Calculated properties

- BaNi2Cu (R-3m): r2SCAN field gradient Vzz (Ba) -12.8 ×10²¹ V/m², field gradient's asymmetry (Ba) 0.00, quadrupole coupling size (Ba) 73.0 MHz, highest NQR line (Ba) 36.5 MHz, field gradient Vzz (Ni) 3.05 ×10²¹ V/m², field gradient's asymmetry (Ni) 0.00
- In1 Ir2 Ti6 (C2/m): r2SCAN field gradient Vzz (In) -9.47 ×10²¹ V/m², field gradient's asymmetry (In) 0.42, quadrupole coupling size (In) 177 MHz, highest NQR line (In) 29.1 MHz
- Y5Rh4Ir (P4/mmm): r2SCAN states at the Fermi level per eV per atom of its element (Y 4d) 0.26, states at the Fermi level per eV per atom of its element (Rh 4d) 0.39, states at the Fermi level per eV per atom of its element (Ir 5d) 0.46
- Na2SmSbS4 (P2/m): r2SCAN electron density of states mass 0.73 m_e, effective density of conduction states at 300 K 1.6e+19 per cm³, distance to the next conduction band 0.54 eV, hole mass 0.54 m_e, hole density of states mass 0.74 m_e, effective density of valence states at 300 K 1.6e+19 per cm³
- Ba1 Mg3 N4 Ti1 (Cm): GW (G₀W₀@r2SCAN) theoretical band gap 3.5 eV
- Fe1 In1 O6 Te1 (P42nm): r2SCAN+U mean Bader basin volume (Fe) 7.8 Å³, mean Bader basin volume (In) 11.2 Å³, mean Bader basin volume (Te) 8.6 Å³, mean Bader basin volume (O) 12.8 Å³
- Co1 Hf1 Li4 O6 (C2): r2SCAN+U distance to the next valence band of its spin 0.05 eV
- C6H12MnO14P2 (P-1): HSE06 theoretical band gap 3.8 eV